Simulation summary

Task: estimate the DD-PBE0 on HSE06 geometries result for a Be–P defect pair (Be_Si–P_Si) in 4H-SiC (4H polytype, charge 0, spin 1/2, on the hexagonal site of Si and the quasi-cubic site of Si, about C1 symmetry, nucleus: P with 4 C at 1.78 to 1.84 Å, part of the defect, 4.51 Å from the atom with the most spin) (remark: the isotropic part lacks core polarization).
Answer: isotropic ³¹P hyperfine coupling a 0.23 MHz and axial ³¹P hyperfine coupling b (A∥ = a + 2b) 1.06 MHz